Simulation summary

r2SCAN+rVV10 gives a 5-layer stack of WSe2 in AbA CaC BcB CbC BaB stacking (bottom-up stacking notation, uppercase anions) a lattice constant a (taken from the isolated layer and kept fixed) of 3.303 angstrom.